[r²SCAN] Ag6 Ba1 In4 (P-6): ρλ along the worst axis = 15.9 ×10⁻¹⁶ Ω m²